* Sc$_{3}$Al$_{5}$O$_{12}$ (space group #230): r²SCAN net magnetic moment μ 0.0 μB/atom
* TcZn15Sn16As24N8 (space group P1): r²SCAN (remark: the magnetic order is undecided) net magnetic moment μ 0.0 μB/atom
* Cu11Sb3 (space group Amm2): r²SCAN net magnetic moment μ 0.0 μB/atom
* YTiNbO$_{6}$ (space group #14): r²SCAN net magnetic moment μ 0.0 μB/atom
* BiIn$_{31}$O$_{48}$ (space group #146): r2SCANh net magnetic moment μ 0.0 μB/atom
* MgHg$_{3}$S$_{4}$ (space group #215): r2SCAN+rVV10 net magnetic moment μ 0.0 μB/atom
* HgCd$_{7}$Ga$_{8}$P$_{8}$S$_{8}$ (space group #1): r2SCANh net magnetic moment μ 0.0 μB/atom
* CaGeSe$_{2}$ (space group #62): r2SCAN+rVV10 net magnetic moment μ 0.0 μB/atom
* La$_{3}$NdHf$_{4}$O$_{14}$ (space group #166): r²SCAN (remark: 4f moments left out) net magnetic moment μ 0.0 μB/atom
* Bi$_{7}$Cu$_{16}$TaO$_{32}$ (space group #5): HSEsol (remark: the magnetic order is undecided) net magnetic moment μ 0.0 μB/atom
* Ga$_{7}$OsTa$_{8}$F$_{48}$ (space group #1): r²SCAN (remark: the magnetic order is undecided) net magnetic moment μ 0.0 μB/atom
* In$_{2}$S$_{5}$ (space group #12): r2SCAN+rVV10 net magnetic moment μ 0.0 μB/atom
* Re$_{2}$Fe$_{7}$ (space group #164): r²SCAN net magnetic moment μ 2.0 μB/atom
* Ti$_{3}$SiN (space group #63): r2SCAN+rVV10 net magnetic moment μ 0.0 μB/atom
* Ga$_{2}$AlAs$_{3}$ (space group #119): r2SCAN+rVV10 net magnetic moment μ 0.0 μB/atom
* Hf$_{2}$CN (space group #166): OFR2 net magnetic moment μ 0.0 μB/atom
* CaAl2O4 (space group P63): r²SCAN net magnetic moment μ 0.0 μB/atom
* SmMg2Si2 (space group P4/mmm): r²SCAN (remark: 4f moments left out) net magnetic moment μ 0.0 μB/atom
* Cd$_{15}$Be$_{8}$AuO$_{24}$ (space group #1): r²SCAN net magnetic moment μ 0.0 μB/atom
* YBiGeO$_{5}$ (space group #61): r²SCAN net magnetic moment μ 0.0 μB/atom
* Zn$_{17}$W$_{18}$MoN$_{36}$ (space group #164): r²SCAN net magnetic moment μ 0.0 μB/atom
* rock-salt yttrium monotelluride (space group #225): r2SCAN+rVV10 net magnetic moment μ 0.0 μB/atom
* Fe2SiO4 (space group R3m): r²SCAN net magnetic moment μ 1.1 μB/atom
* Sc$_{5}$Se$_{4}$S (space group #87): r²SCAN net magnetic moment μ 0.0 μB/atom